Simulation summary

Ir(111) with no preadsorbed species, band of the skeletal bend at CH bonded to two C and Pt (mixed with the skeletal bend at C bonded to three C; the higher in wavenumber of 2 such; one mode per cell) at the reacting site after the step Pt(MeCp)Me3 → Pt(MeCp)Me2* + Me*, 1.0 nm² cell / r2SCAN+rVV10 (remark: not checked against measurements; other bonds also changed, which the equation doesn't show; the product may have lower forms) / per-cell infrared absorption intensity for light polarized normal to the surface: 0.8 km/mol
clean (2 × 1) Si(001) surface, band of the scissor of AsH2 bonded to Si (one mode per cell) at the reacting site after the step AsH3(g) → AsH2* + H* (at the two atoms of one dimer (bare Si and bare Ge)), 2.4 nm² cell / PBEsol (remark: not checked against measurements; the product may have lower forms) / per-cell infrared absorption intensity for light polarized normal to the surface: 0.2 km/mol
a-SiO2 surface at a coverage of 4.1 OH/nm², band of the symmetric C-H stretch of CH2 bonded to C and Si (one mode per cell) at the reacting site after the step O-H* + O-Si(nPr)Cl2* → (O)2Si(nPr)Cl* + HCl (earlier: Si(nPr)Cl3 binds at O-H and loses Cl as HCl), 1.5 nm² cell / PBEsol (remark: not checked against measurements; one small patch, and a learned potential made the glass; the product may have lower forms; rough, from few k-points) / infrared band strength per cell, summed over the two in-plane axes: 3.2 km/mol
β-Si3N4(0001) surface terminated with 6.0 NH2 and 6.0 NH per nm², band of the N-H stretch of weakly hydrogen-bonded NH bonded to two Si (2 modes per cell) at the reacting site after the step N-H* + N-Hf(NH2)3* → (N)2Hf(NH2)2* + NH3 (earlier: HfCl4 binds at N-H and loses Cl as HCl, then NH3 replaces the grafted group's Cl with NH2, releasing HCl (three times)), 1.5 nm² cell / PBEsol (remark: not checked against measurements; the product may have lower forms) / per-cell infrared absorption intensity for light polarized normal to the surface: 44 km/mol